S solute at the Σ5(210)[001] STGB in bcc W, W substitutional site, 0.8 Å off the boundary plane, 1 solute/0.90 nm² by r2SCAN meta-GGA (remark: this method missed its lab check) -> segregation energy from a substitutional site in bulk W (negative if bound) -3.24 eV